crystal	space group	method	result
ordered Al0.75Ga0.25N	P-43m	PBE	mass per unit volume 3.929 g cm⁻³; average distance from each atom to its closest neighbor 1.914 Å; cell length a 4.437 Å; average distance from Al to its 4 nearest neighbors 1.906 Å; average distance from Ga to its 4 nearest neighbors 1.968 Å
AlGaNd2O6	R-3	PBEsol	mass per unit volume 7.344 g cm⁻³; average distance from each atom to its closest neighbor 1.989 Å; cell length a 5.392 Å; lattice parameter c 12.96 Å; average distance from Al to its 6 nearest neighbors 1.891 Å; average distance from Ga to its 6 nearest neighbors 1.963 Å